{"formula": "Ru2PdPt", "sg": "P2/m, #10", "xc": "r2SCAN meta-GGA", "volume [Å³ per atom]": 14}
{"formula": "SnGe2Si2", "sg": "C2", "xc": "the study of doping limits (r²SCAN+rVV10, against HSE06's band edges)", "n-type doping limit below the conduction-band bottom [eV]": -0.46, "p-type doping limit above the valence-band top [eV]": -1.37}
{"formula": "Pt2ZnAl2Si", "sg": "P-4m2, #115", "xc": "r2SCAN meta-GGA", "formation energy [eV per atom]": -0.7}
{"formula": "RbSbO3", "sg": "R-3, #148", "xc": "PBE0", "calculated least direct gap [eV]": 5.50, "density [g/cm³]": 5.08}
{"formula": "Li2CdSnS4", "sg": "Pmn21", "case": "(230) surface", "xc": "r2SCAN meta-GGA", "surface energy [J/m²]": 0.3}
{"formula": "GdTiTaO6", "sg": "P212121, #19", "xc": "r2SCAN meta-GGA", "density [g/cm³]": 7.45, "energy above competing phases [meV/atom]": -8, "cohesive energy [eV/atom]": 7.20}
{"formula": "RbCeSnSe4", "sg": "P4/nbm, #125", "xc": "r2SCAN meta-GGA", "shear modulus [GPa]": 11, "Young's modulus [GPa]": 29}
{"formula": "PbBi", "sg": "Cmcm, #63", "xc": "HSE06 hybrid DFT", "calculated band gap [eV]": 0.0}
{"formula": "Mn2AuTe6", "sg": "Pbca, #61", "xc": "r2SCAN meta-GGA", "shear modulus [GPa]": 20, "Young's modulus [GPa]": 51}
{"formula": "ScRe4N3", "sg": "P-6m2", "xc": "r2SCAN meta-GGA", "formation energy [eV per atom]": -0.5}
{"formula": "GaTa52Se27", "sg": "I4, #79", "xc": "r²SCAN+D4", "formation energy [eV per atom]": -0.5}
{"formula": "Sr5In4", "sg": "C2/m, #12", "xc": "r2SCAN meta-GGA", "formation energy [eV per atom]": -0.5}
{"formula": "Sc3GaO6", "sg": "R-3, #148", "xc": "HSE06 hybrid DFT", "formation energy [eV per atom]": -3.3}
{"formula": "Hf2TaSi2", "sg": "P4/mbm, #127", "case": "(210) slab", "xc": "r2SCAN meta-GGA", "work function [eV]": 4.1}
{"formula": "SmThGe2", "sg": "Amm2", "xc": "r2SCAN meta-GGA", "formation energy [eV per atom]": -0.9}
{"formula": "NaBeAlTe3", "sg": "Cc", "xc": "r²SCAN+rVV10", "density [g/cm³]": 4.15, "energy above competing phases [meV/atom]": 56, "cohesive energy [eV/atom]": 3.35}